Computed values

Q: What does DFT-r2SCAN give for interstitial Al at the Lomer edge dislocation in Si (Fd-3m) (Burgers vector 1/2⟨110⟩, line along ⟨110⟩, glide plane (001), core structure: 5/7 ring, one defect per 15.4 Å of line) (remark: this method missed its lab check; the crystal between the cell's cores is strongly sheared)?
A: The Eb to the dislocation (Eb > 0 attractive), EF − E_VBM = 0.21 eV is 1.15 eV and the Eb to the dislocation (Eb > 0 attractive), EF − E_VBM = 0.54 eV is 1.78 eV.